First-principles data

Formula & Space group & Theory & Energy of formation [eV/atom] \\
\hline
Ru3Al5 & P2/m & PET-MAD-S 1.6 (machine-learned potential) & -0.39 \\